Calculated properties

Within DFT-HSE06, Re2FeAl (#47) is found to have a DOS within ~0.4 eV of EF of 0.426 states/eV per atom, a spin polarisation in the vicinity of the Fermi level of -11.95 % and a maximum site-projected spin moment of 2.966 μB. Within DFT-PBEsol, BaZrAu2Ga2 (#38) is found to have a DOS within ~0.4 eV of EF of 0.447 states/eV per atom and a maximum phonon frequency at Γ (simulation cell) of 220.8 cm⁻¹. MnCoNi10 (#12) was studied in optB86b-vdW, where its DOS within ~0.4 eV of EF equals 1.299 states/eV per atom, its spin polarisation in the vicinity of the Fermi level equals -46.97 % and its maximum site-projected spin moment equals 3.147 μB. orthorhombic PtGe was studied in rMS-RPBEl, where its DOS within ~0.4 eV of EF equals 0.267 states/eV per atom. Within r2SCAN+SOC, Nb3V3Ir2 (R32) is found to have a DOS within ~0.4 eV of EF of 0.762 states/eV per atom and a mixing enthalpy with respect to Pm-3n Nb3Ir and Pm-3n V3Ir of 48.27 meV atom⁻¹. Sc2IrCu (Immm) was studied in r2SCAN-L, where its DOS within ~0.4 eV of EF equals 0.603 states/eV per atom. Hf3Te2 (I4/mmm) was studied in HSE06+D3(BJ), where its DOS within ~0.4 eV of EF equals 0.350 states/eV per atom. SrZnCdGeSi (#5) was studied in DFT (LDA), where its DOS within ~0.4 eV of EF equals 0.271 states/eV per atom. Within HSEsol, Sc4HfTiIr6 (#12) is found to have a DOS within ~0.4 eV of EF of 0.262 states/eV per atom. BaSrCa2Ni4Si4 (#107) was studied in OFR2, where its DOS within ~0.4 eV of EF equals 0.687 states/eV per atom and its mixing enthalpy with respect to P4mm BaCaNi2Si2 and P4mm SrCaNi2Si2 equals -0.200 meV atom⁻¹. Within HSEsol, CdPbSe2 (#123) is found to have a DOS within ~0.4 eV of EF of 0.115 states/eV per atom, a maximum phonon frequency at Γ (simulation cell) of 125.2 cm⁻¹ and a mixing enthalpy with respect to Fm-3m PbSe and Fm-3m CdSe of 65.62 meV atom⁻¹. Ta2Nb2S7Se (#156) was studied in rVV10, where its DOS within ~0.4 eV of EF equals 0.533 states/eV per atom, its Voigt–Reuss–Hill shear modulus equals 29.66 GPa, its Young's modulus E in the Hill approximation equals 73.36 GPa, its C11 equals 145.9 GPa, its C12 equals 30.69 GPa and its C13 equals 15.63 GPa.